With DFT-r2SCAN, we obtain for a neutral Se antisite on the Tl site (Se_{Tl}) (8-fold site) in Tl2SiSe3 (P-1) (36 atoms per supercell) (remark: doubtful) a net μ_spin per cell of 1 μB and a maximum atom-resolved spin moment of 0.277 μB.
Calculations on Co incorporated on the Cr sublattice (Co_{Cr}) (site 2 of 3) in rhombohedral Cr2Se3 (R-3) (25% Co substitution) with HSEsol yield a net μ_spin per cell of 9.074 μB and a maximum atom-resolved spin moment of 3.247 μB.